{"compound": "dehydrated a-SiO2 (strained, exposed Si sites, 1.4 free OH nm⁻²)", "system": "Si atom (bonded to H and 3 N) of intact adsorbed SiH(NMe2)3, surface coverage 0.69 nm⁻²", "method": "PBEsol ΔSCF on r2SCAN+rVV10 geometries", "remark": "not checked against measurements; one small patch, and a learned potential made the glass; the surface is metastable, as it has a lower form; at best metastable, as a reacted form is lower", "core-level Si 2p3/2 binding-energy shift (relative to Si bonded to H and 3 N in gaseous SiH(NMe2)3) [eV]": 1.28}
{"compound": "cubic AlSb (aluminum antimonide)", "space_group": "F-43m, no. 216", "system": "Br replacing Sb, chemical potentials referenced to the elemental phases", "method": "r2SCAN+rVV10 with HSE06 band edges", "remark": "not checked against measurements", "formation energy with Fermi level in mid gap [eV]": 1.42, "most stable charge with Fermi level in mid gap [e]": 2}
{"compound": "Mo((CH3)3CN)2Cl2 adsorbed on Mo(110) precovered with 9.1 CO per nm²", "system": "1.75 nm² of surface per periodic cell", "method": "optB88-vdW//rev-vdW-DF2", "remark": "the same calculation in rev-vdW-DF2 missed its lab check on clean surfaces; the surface itself rearranges; the layer rearranges into a higher form than its reference, and a lower one may exist; it may split as it lands; a ligand has nearly left the adsorbed molecule", "adsorption energy (negative if bound) [eV]": -2.49}
{"compound": "the reaction Rh(CH2CHCHCH2)(Cp)* → Rh(cyclo[CCHCHCHCH])(CH2CHCHCH2)* + H* on Rh(111) precovered with 1.9 (Cp) per nm²", "system": "1.57 nm² cell", "method": "harmonic transition-state theory on rev-vdW-DF2", "remark": "this method missed its lab check on clean surfaces' barriers; an adsorbate's ring lies on the surface, and has nearly left its metal; an adsorbed state may be short-lived; may be too fast, as any rise to the separated fragments isn't counted", "log10 of the forward rate constant in s⁻¹ (200 °C)": 8.4, "log10 of the forward rate constant in s⁻¹ (300 °C)": 9.1, "log10 of the forward rate constant in s⁻¹ (400 °C)": 9.7}
{"compound": "GaAs(001)-c(4×4)α, otherwise clean", "system": "reaction PH3(g) + Cl* → PH2* + HCl(g) (exchange with a surface group; the molecule's H atom bonds to the surface group's Cl atom, and the rest of the molecule stays on the surface) at a surface Ga atom, H on a neighbouring As, middle dimer of its block, 1.28 nm² cell", "method": "r2SCAN+rVV10", "remark": "not checked against measurements; includes a rearrangement after desorption", "desorption energy of the gaseous product [eV]": -0.13}
{"compound": "HfZrO4", "space_group": "Pc", "system": "Si on Hf's site next to interstitial H, polar orthorhombic phase, Hf and Zr in alternate (001) planes, charge 0, spin 1/2, about C1 symmetry, nucleus: Zr with 7 O at 2.09 to 2.31 Å, 3.3 Å from the atom with the most spin", "method": "hybrid DFT (HSE06)", "remark": "this charge is never the stable one", "quadrupole coupling eQVzz/h of ⁹¹Zr [MHz]": 18.8, "field-gradient asymmetry η": 0.23, "net spin on the atom (in its Voronoi cell) [electrons]": 0.005, "net s spin on the atom (in its PAW sphere) [electrons]": 0.001, "net d spin on the atom (in its PAW sphere) [electrons]": 0.003}
{"compound": "methyl-terminated OSG (SiCOH) with Me/Si = 1.0 (Si22C22O33H66 cell)", "system": "reaction Si-O + H2S → Si-SH + H-O of one molecule with one Si-O bond, one bond selected for low ETS, r = 1.63 Å, θ(Si–O–Si) = 132°, nearest neighbors of attacked Si: 3 O and 1 C, of leaving O: 2 Si", "method": "r2SCAN on r2SCAN+rVV10 geometries", "remark": "the same calculation in r2SCAN+rVV10 missed its lab check on reaction energies; the glass is a bond-switching model", "reaction energy (from the free gas and the empty glass, negative if favourable) [eV]": 0.92}
{"compound": "N dangling bond backed by three Ga, with the N replaced by S, near the SiO2/polar Al0.25Ga0.75N interfaces", "system": "d = 1.1 Å into Al0.25Ga0.75N, interface 2: N-polar Al0.25Ga0.75N(000-1)/SiO2", "method": "hybrid DFT (HSE06)", "remark": "one site in one model", "net spin moment (charge state +1) [μB]": 1, "length of the S atom's shortest bond, to Ga (charge state +1) [Å]": 2.244, "intrinsic atomic orbital (IAO) charge of the S atom (charge state +1) [e]": 0.00, "largest Hirshfeld spin of one atom, on O (charge state +1) [μB]": 0.56}
{"compound": "splitting of surface-bound SiCl2SiCl3 into surface-bound SiCl3 and SiCl2 on the Si-terminated (210) face of HfSi (b shortest, a longest)", "method": "RPBE//rev-vdW-DF2", "remark": "the saddle is mainly another motion than the bond's breaking; further bonds break past the saddle", "activation barrier from the adsorbed reactant [eV]": 1.02}
{"compound": "θ-alumina", "space_group": "C2/m, no. 12", "system": "Si–Hf complex (Si_Al–Hf_Al), most stable configuration of each charge state", "method": "DFT (r2SCAN)", "remark": "not checked against measurements", "lowest principal value of the elastic dipole (positive if it expands the crystal) (charge 0) [eV]": 8.9, "middle principal value of the elastic dipole (positive if it expands the crystal) (charge 0) [eV]": 16.0, "highest principal value of the elastic dipole (positive if it expands the crystal) (charge 0) [eV]": 29.5}
{"compound": "amorphous indium-gallium oxide (1:2 In:Ga)", "system": "Ga atom (bonded to 4 O at 1.80 to 1.87 Å), quenched sample no. 7, free of defects", "method": "r2SCAN with semicore states", "remark": "such values missed their lab check; a learned potential made the glass; the sign means little, as η is near 1", "quadrupole coupling C_Q of ⁷¹Ga [MHz]": 13.0}
{"compound": "gas-phase dissociation SeMe(tBu) → SeMe + tBu", "method": "ωB97M-V//ωB97X-D3(BJ)", "remark": "not checked against measurements", "bond dissociation energy at 0 K [eV]": 2.43}